Computed values

Task: estimate the PBEsol on rescaled r²SCAN geometries result for interstitial S in MoSi2 (I4/mmm) (most stable site, S next to 3 Si and 3 Mo, host Si displaced off the lattice sites, S taken from H2S with release of H2) (remark: not checked against measurements).
Answer: dissolution energy neglecting zero-point vibrations 6.26 eV and energy of solution corrected for zero-point vibrations using r2SCAN frequencies 6.20 eV

Task: estimate the HSE06 on r²SCAN geometries result for an interstitial Ti atom in amorphous hydrogenated silicon carbonitride, a-SiCN:H, containing 39 at.% H (in the 0 charge state, mean over the most stable site of each cell) (remark: not checked against measurements; the glass is a bond-switching model).
Answer: insertion energy relative to an isolated Ti atom -3.60 eV

Q: What does r2SCAN give for a Si substitutional on Al in Mo$_{3}$Al intermetallic (Pm$\bar{3}$n, no. 223) (remark: not checked against measurements)?
A: The Si impurity formation energy, referenced to bulk Si and bulk Al is -0.30 eV.

Task: estimate the optB86b-vdW on r²SCAN geometries result for W on Ta's site in Ta4N5 (I4/m) (rich limits set by the pure elements or spontaneous vacancies, ignoring other compounds) (remark: not checked against measurements).
Answer: W impurity formation energy in the Ta-rich limit, referenced to bulk W 2.11 eV and W impurity formation energy in the N-rich limit, referenced to bulk W -0.45 eV

Task: estimate the PBEsol on r²SCAN geometries result for a Sn substitutional on Ru in Ru$_{2}$Al$_{3}$ intermetallic (I4/mmm, no. 139) (element-rich limits at μ$_{i}$ = μ$_{i}$(pure element) or where a vacancy formation energy reaches zero, other compounds neglected) (remark: not checked against measurements).
Answer: Sn impurity formation energy in the Ru-rich limit, referenced to bulk Sn 2.55 eV and Sn impurity formation energy in the Al-rich limit, referenced to bulk Sn 0.87 eV

Task: estimate the r2SCAN result for an Pt atom inserted into amorphous Mo$_{2}$C (largest interstitial voids as initial sites, relaxed, arithmetic mean over sites) (remark: not checked against measurements; a learned potential made the glass).
Answer: dissolution energy relative to bulk Pt 0.76 eV

Q: What does optB86b-vdW on r²SCAN geometries give for a Ca substitutional on Al in NbAl$_{3}$ intermetallic (I4/mmm, no. 139) (lowest-energy inequivalent site, rich limits bounded by the elemental phases or spontaneous vacancy formation, competing compounds not considered) (remark: not checked against measurements)?
A: The Ca impurity formation energy in the Nb-rich limit, referenced to bulk Ca is 1.64 eV and the Ca impurity formation energy in the Al-rich limit, referenced to bulk Ca is 2.20 eV.

Q: What does PBEsol on r²SCAN geometries give for an In substitutional on Ti in titanium silicide TiSi (Pnma, no. 62) (remark: not checked against measurements)?
A: The In impurity formation energy, referenced to bulk In and bulk Ti is 4.13 eV.

Q: What does r2SCAN give for a Fe substitutional on N in titanium aluminum nitride Ti$_{2}$AlN (P6$_{3}$/mmc, no. 194) (remark: not checked against measurements)?
A: The Fe impurity formation energy, referenced to bulk Fe and N$_{2}$ is 8.08 eV.

Task: estimate the PBE0-D3(BJ) on r²SCAN+rVV10 geometries result for one N2 molecule in borosilicate glass with four B to 15 Si (modelled as Si30B8O72) (at one cell's lowest site, centred 3.22 Å from the nearest atom of the undisturbed glass, closest contact N to O 3.06 Å) (remark: not checked against measurements; the glass is a bond-switching model).
Answer: dissolution energy (referenced to the free gas, negative if favorable) -0.30 eV

Task: estimate the r2SCAN result for the V_Sc–Br complex in Al$_{3}$Sc intermetallic (Pm$\bar{3}$m, no. 221) (Br coordinated by 12 Al, vacancy formation energy included, Br from HBr releasing H$_{2}$, removed Sc referenced to elemental Sc) (remark: not checked against measurements).
Answer: dissolution energy neglecting zero-point vibrations 4.88 eV and E$_{sol}$ (with ZPE) 4.88 eV

Task: estimate the r2SCAN result for a Ga substitutional on N in niobium nitride Nb$_{4}$N$_{3}$ (I4/mmm, no. 139) (lowest-energy inequivalent site, rich limits bounded by the elemental phases or spontaneous vacancy formation, competing compounds not considered) (remark: not checked against measurements).
Answer: Ga impurity formation energy in the Nb-rich limit, referenced to bulk Ga 3.86 eV and Ga impurity formation energy in the N-rich limit, referenced to bulk Ga 6.03 eV

Q: What does r2SCAN give for an Ir substitutional on W in tungsten carbide WC (P$\bar{6}$m2, no. 187) (remark: not checked against measurements)?
A: The Ir impurity formation energy, referenced to bulk Ir and bulk W is 1.90 eV.

Task: estimate the PBEsol on r²SCAN geometries result for an extra tungsten atom in a borosilicate glass with four B to 15 Si atoms (q = +3, midgap Fermi level, mean over the most stable site in each supercell) (remark: not checked against measurements; the glass is a bond-switching model).
Answer: dissolution energy relative to bulk W 10.60 eV and insertion energy relative to an isolated W atom 1.45 eV

Q: What does PBEsol on r²SCAN geometries give for a Na substitutional in Re (P6$_{3}$/mmc, no. 194) (remark: not checked against measurements)?
A: The dissolution energy of Na, referenced to bulk Na is 4.25 eV.

Q: What does optB86b-vdW on r²SCAN geometries give for an Ir substitutional on Al in ScAl intermetallic (Pm$\bar{3}$m, no. 221) (element-rich limits at μ$_{i}$ = μ$_{i}$(pure element) or where a vacancy formation energy reaches zero, other compounds neglected) (remark: not checked against measurements)?
A: The Ir impurity formation energy in the Sc-rich limit, referenced to bulk Ir is -2.11 eV and the Ir impurity formation energy in the Al-rich limit, referenced to bulk Ir is -1.16 eV.

Task: estimate the PBEsol on r²SCAN geometries result for an extra Na atom in amorphous Sc2O3 (charge +1, Fermi level at mid-gap, mean over cells' lowest sites) (remark: not checked against measurements; a learned potential made the glass).
Answer: dissolution energy relative to bulk Na -1.02 eV and insertion energy relative to an isolated Na atom -2.17 eV

Q: What does r²SCAN+rVV10 on r²SCAN geometries give for an Al atom inserted into amorphous Ge$_{2}$As$_{3}$Se$_{5}$ (q = +1, midgap Fermi level, mean over the most stable site in each supercell) (remark: not checked against measurements; a learned potential made the glass; the guest binds to a flaw of the glass in some cells)?
A: The dissolution energy relative to bulk Al is -1.10 eV and the insertion energy relative to an isolated Al atom is -4.83 eV.

Q: What does r²SCAN+rVV10 on r²SCAN geometries give for a single Ge interstitial in silicon-rich amorphous SiN:H with 13% H content (in the 0 charge state, mean over the most stable site of each cell) (remark: not checked against measurements; the glass is a bond-switching model)?
A: The dissolution energy relative to bulk Ge is 0.85 eV and the insertion energy relative to an isolated Ge atom is -3.21 eV.

Q: What does optB86b-vdW on r²SCAN geometries give for a Be interstitial in tungsten silicide WSi$_{2}$ (I4/mmm, no. 139) (remark: not checked against measurements; may not be converged with the cell's size)?
A: The dissolution energy of Be, referenced to bulk Be is 2.38 eV.

Q: What does optB86b-vdW on r²SCAN geometries give for Zn on Ru's site in RuSi (Pm-3m) (rich limits set by the pure elements or spontaneous vacancies, ignoring other compounds) (remark: not checked against measurements)?
A: The Zn impurity formation energy in the Ru-rich limit, referenced to bulk Zn is 2.61 eV and the Zn impurity formation energy in the Si-rich limit, referenced to bulk Zn is 2.01 eV.

Q: What does PBEsol on r²SCAN geometries give for Bi on N's site in Mo2N (I41/amd) (remark: not checked against measurements; the host's order may not be its lowest; the perfect host can distort, which makes this less sure)?
A: The Bi impurity formation energy, referenced to bulk Bi and N$_{2}$ is 10.65 eV.

Q: What does PBEsol on rescaled r²SCAN geometries give for C trapped at a vacancy of Si in Ti5Si3 (P63/mcm) (C next to 6 Ti, including the vacancy's formation, C taken from CH4 with release of H2, removed Si referred to the pure element) (remark: not checked against measurements)?
A: The dissolution energy neglecting zero-point vibrations is 3.23 eV and the energy of solution corrected for zero-point vibrations using r2SCAN frequencies is 2.68 eV.

Q: What does r²SCAN+rVV10 on rescaled r²SCAN geometries give for C trapped at a vacancy of Ta in Ta2N (P-31m) (C next to 5 Ta, host N displaced off the lattice sites, including the vacancy's formation, C taken from CH4 with release of H2, removed Ta referred to the pure element) (remark: not checked against measurements)?
A: The dissolution energy neglecting zero-point vibrations is 3.33 eV and the energy of solution corrected for zero-point vibrations using r2SCAN frequencies is 2.78 eV.